Calculated properties

According to MACE-MPA-0 (machine-learned potential), NbTaSi in Ima2 has a min. optical phonon freq. at Γ (imag. as negative) of 88.88 1/cm. At the DFT-PBE level, InAl4P5 in R3m (-3% strain applied along the [0001] axis) shows a min. optical phonon freq. at Γ (imag. as negative) of 51.53 1/cm. At the DFT-PBEsol level, RuAl2 in P-3m1 (remark: doubtful: differences from other cells or methods may come from unequal k-meshes, smearings or other settings) shows a min. optical phonon freq. at Γ (imag. as negative) of 171.4 1/cm. According to SevenNet-l3i5 (machine-learned potential), Hf3Mo3C4Si2 in P-3m1 has a min. optical phonon freq. at Γ (imag. as negative) of 50.59 1/cm. At the PET-OMAD-S+D3(BJ) (machine-learned potential) level, YSc2N3 in P-3m1 (+1.6% strain applied along the [1-100] axis) shows a min. optical phonon freq. at Γ (imag. as negative) of 154.6 1/cm. According to DFT-PBEsol, TiCu in P-6m2 has a min. optical phonon freq. at Γ (imag. as negative) of 120.2 1/cm. According to DFT-PBEsol, h-MgO in P63/mmc (-2.4% biaxial strain in the (11-20) plane) has a min. optical phonon freq. at Γ (imag. as negative) of 285.9 1/cm, a direction-averaged optical dielectric constant of 3.037 and a mean long-wavelength refractive index of 1.743. Measurements on unstrained MgO (periclase, Fm-3m) find a refractive index of 1.74 (visible light). Measurements on unstrained MgO (rocksalt, Fm-3m) find an electronic permittivity of 2.94. According to PET-OMAD-S (machine-learned potential), Li2VNbO6 in R-3 has a min. optical phonon freq. at Γ (imag. as negative) of -305.3 1/cm.